DFT results

Compound  Space group  Case  Functional  Result
HfTa6Mo2  C2/m  -  DFT-PBEsol  volume 17.4 A^3/atom
SnBr2  Pnma  neutral Br interstitial, 24-atom cell  r²SCAN+rVV10  largest displacement of a host atom 0.720 Å